Calculated properties

| crystal | system | theory | remark | result |
|---|---|---|---|---|
| amorphous Al2O3 surface with OH at an areal density of 7.2 nm⁻² | C atom (bonded to 3 H and Al) of intact adsorbed AlMeCl2, θ = 0.90 nm⁻² | HSE06 ΔSCF on r²SCAN+rVV10 geometries | its lab check passed, but had no case like this; one small patch, and a learned potential made the glass; the surface is metastable, as it has a lower form | C 1s XPS peak position on a binding-energy scale zeroed at the adsorbate-free surface's vacuum level and calibrated with one measured line 288.78 eV |
| gaseous tris(N,N'-diisopropylformamidinato)yttrium (Y(iPr-fmd)3) | C atom (bonded to H, N and 2 C; one of 6 alike), free molecule | HSE06 ΔSCF on r²SCAN+rVV10 geometries | its lab check passed, but lacked some of these elements | E_B(C 1s) (E_vac = 0, calibrated to one experimental line) 290.95 eV; C 1s XPS peak shift in binding energy, referenced to C with 4 bonded H neighbours in CH4 vapour 0.11 eV |
| (101) surface of α-cristobalite SiO2 with a single-silanol density of 4.9 nm⁻² | C atom (in a molecule with no bond to the surface; bonded to H and 2 C) of intact adsorbed acetylacetone (enol), θ = 0.61 nm⁻² | HSE06 ΔSCF on r²SCAN+rVV10 geometries | its lab check passed, but had no case like this | C 1s XPS peak position on a binding-energy scale zeroed at the adsorbate-free surface's vacuum level and calibrated with one measured line 290.34 eV |
| amorphous InGaZnO4 surface with OH at an areal density of 6.9 nm⁻² | C atom (bonded to 2 C and N) of intact adsorbed aniline, θ = 0.86 nm⁻² | HSE06 ΔSCF on r²SCAN+rVV10 geometries | its lab check passed, but had no case like this; one small patch, and a learned potential made the glass; the surface is metastable, as it has a lower form | C 1s XPS peak position on a binding-energy scale zeroed at the adsorbate-free surface's vacuum level and calibrated with one measured line 291.18 eV |